Simulation summary

With r²SCAN, we obtain for the (10-11) face of Ca-Cu-Pb compound Ca5CuPb3 (P63/mcm, No. 193) an electron work function of 2.9 eV.